Computed values

amorphous Hf0.5Zr0.5O2 on amorphous SiO2, Zr atom (bonded to 6 O at 1.92 to 2.25 Å; 2.2 Å from the defect's centre; 4.7 Å into the amorphous Hf0.5Zr0.5O2 from the other interface) at an O vacancy (charge +2; 5.6 Å into the amorphous Hf0.5Zr0.5O2 from the interface) in a stack / HSE06 ΔSCF (remark: atoms' shifts narrowly missed their lab check; one small model of the interface; includes a wider rearrangement of the stack) / core-level Zr 3d binding-energy shift (relative to the same atom without the defect): 0.51 eV
monoclinic ZrO2, Ge–N complex (Ge_Zr–N_O), charge +1, on the O site with 3 Zr at 2.05 to 2.16 Å, atom: Zr with 6 O at 2.03 to 2.30 Å and 1 N at 2.26 Å, 2.3 Å from the defect / PBEsol ΔSCF on r2SCAN geometries (remark: such values missed their lab check, which had only other elements) / core-level Zr 3d binding-energy shift (relative to the perfect crystal): 0.11 eV